Computed values

Compound  Space group  System  Theory  Computed electronic gap between occupied and empty levels [eV]
ordered InP0.5As0.5  R3m  S_As, 1 of 7 replaced  PBE  0.000
ordered Sn0.25Si0.25Ge0.5  P3m1  -  r2SCAN+rVV10  0.118
Ga3BAs4  P-43m  neutral H interstitial, 32-atom cell  PBE  0.000
CuAu-I-type GaAs0.5Sb0.5  -  -  PBEsol  0.000